## Na₂O₃Pt (Fddd), -3% biaxial strain in (001), no Poisson relaxation
WC results
electron effective mass: 1.81 m_e

## β-copper(I) aluminate, +3% biaxial strain in (010), no Poisson relaxation
DFT (PBEsol) results
electron effective mass: 0.74 m_e

## Al₂LaLuO₆ (R32), +3% biaxial strain in (0001), no Poisson relaxation
DFT (PBE) results
remark: doubtful
electron effective mass: 0.46 m_e

## NaLiCu2S2 (Immm)
DFT (PBEsol) results
electron effective mass: 0.41 m_e

## BaSrHfZrO6 (Pmmm), +2.25% shear strain between [001] and [010]
DFT (PBEsol) results
remark: doubtful: the cells may differ in a second way, such as a distortion that only some of them made, so their differences needn't come from the stated change
electron effective mass: 0.48 m_e

## Ge3N4 (P31c), +2% biaxial strain in the (0001) plane
DFT-LDA results
electron effective mass: 0.25 m_e

## BaSrTi₂O₆ (BST 50/50) (P4mm), -1.6% strain applied along the [110] axis
revPBE results
electron effective mass: 0.59 m_e

## Ge₄Hf₄NiPt₃ (R3m), in the Ti₄Pt₃NiGe₄ lattice
DFT (r2SCAN) results
electron effective mass: 1.15 m_e

## ordered Hf₀.₅Zr₀.₅S₂, atomically thin sheet, uniaxial strain of +3% in the sheet plane, transverse to the shortest primitive vector, no Poisson relaxation
optB88-vdW results
remark: doubtful
electron effective mass: 0.45 m_e

## BrCl₅RbTl₅ (Pmmm), -2.4% biaxial strain in (001), no Poisson relaxation
DFT (PBE) results
electron effective mass: 0.36 m_e

## Al8As5Sb3 (Cm)
DFT (r2SCAN) results
electron effective mass: 0.13 m_e

## α-PbO2-type SnO2 (Pbcn)
DFT (r2SCAN) results
electron effective mass: 0.21 m_e
experiment: SnO2 (P42/mnm): electron mass 0.3 m_e (density-of-states)

## WMoSe2Te2 (Cm), +2.4% uniaxial strain along [010]
GLLB-SC results
electron effective mass: 0.54 m_e

## HfS₄Sn (P3̄m1), +0.8% strain applied along the [112̄0] axis
rev-vdW-DF2 results
remark: doubtful
electron effective mass: 0.46 m_e

## KMgSb (P4/nmm)
DFT (PBE) results
electron effective mass: 0.19 m_e

## ordered Sn₀.₁₂₅Si₀.₈₇₅C (R3m), +3.6% shear, axes [0001] and [11̄00]
DFT (PBEsol) results
remark: doubtful
electron effective mass: 0.51 m_e

## ZrSi2N4 (Pm), -2.4% uniaxial strain along [010]
DFT (r2SCAN) results
remark: doubtful: the k-points may have missed a band edge, or a crossing of bands
electron effective mass: 1.12 m_e

## Ce₃HfO₈ (P4/mmm), at p = 1.5 GPa
DFT (PBE) results
remark: doubtful
electron effective mass: 7.33 m_e

## LaLuO₈Ta₂ (P2)
DFT (r2SCAN) results
electron effective mass: 2.02 m_e

## ordered GaSe₀.₇₅S₀.₂₅ (R3m)
PBE+D3(BJ) results
electron effective mass: 0.13 m_e

## HfO₉Pb₂Sr₃ (Cmmm)
DFT (r2SCAN) results
electron effective mass: 0.22 m_e

## NiPS₃ (nickel thiophosphate) (C2/m), biaxial ε_∥ = +0.5%, (001) plane
rev-vdW-DF2 results
remark: doubtful
electron effective mass: 1.23 m_e

## AsI₃ (arsenic(III) iodide) (R3̄)
DFT-LDA results
electron effective mass: 0.65 m_e

## cubic perovskite yttrium monoaluminate (Pm3̄m)
DFT-LDA results
electron effective mass: 0.44 m_e